Simulation summary

K₃PuZr₂Te₆ (C2/m, No. 12) by r2SCAN+rVV10 → DOS at the Fermi level 0.34 per eV per atom
La2NiGe2 (C2/m) by DFT (r2SCAN) → B 66.7 GPa
Ni₁₂PtGa₃ (P4/mmm, No. 123) by DFT (r2SCAN) → formation energy per atom -0.2 eV/atom
Ti₂RhN (R3̄m, No. 166) by DFT (r2SCAN) → interband contribution to ε2 at 3 eV 16, interband contribution to ε2 at 5 eV 9.6
CsHgBeF6 (C2) by r2SCAN + spin-orbit coupling → orbital moment per Hg atom for M ∥ [0.58 0 1] 0.033 μB, orbital moment per Hg atom for M ∥ [1 0 −0.43] 0.124 μB
LiCa₇Ge₃H₃ (Pnma, No. 62) by DFT (r2SCAN) → distance to the convex hull 0.0 meV per atom, cohesive energy 3.17 eV/atom, mass per unit volume 2.87 g/cc
SrInGe (P6₃/mmc, No. 194) by DFT (r2SCAN) → formation energy per atom -0.6 eV/atom
SrCd₂P₂ (P3̄m1, No. 164) by DFT (r2SCAN) → C11 119 GPa, C12 36.2 GPa, C13 31.8 GPa, C33 97.7 GPa, C44 33.4 GPa, C14 2.3 GPa